| Crystal | Case | Theory | Remark | O K-edge absorption intensity at the top of peak 1 of 2 (as a cross section) [Mb] | O K-edge XAS peak cross-section (peak 2 of 2) [Mb] |
|---|---|---|---|---|---|
| amorphous InGaZnO4 | O atom (of a hydroxyl; neighbours Ga at 1.88 Å (which has 4 O), Zn at 2.10 Å (5 O), Zn at 2.23 Å (5 O); H at 0.973 Å; 0.97 Å from the defect) at interstitial H (charge +1; as a hydroxyl; nearest metals Ga at 2.4 Å, Zn at 2.5 Å, Zn at 2.7 Å, Zn at 2.8 Å and Ga at 2.9 Å), 1 eV broadening, energy scale calibrated to ZnO's measured peak | LAK with a full core hole on r²SCAN geometries | not checked against measurements; a learned potential made the glass; includes a lasting rearrangement of the glass | 1.87 | 0.63 |